First-principles data

compound  symmetry  theory  volume [Å³ per atom]
TaRu3Ga2  P4/mmm, No. 123  PBEsol  14.1
BaSr3Br4I4  I4mm, No. 107  PBEsol  34.2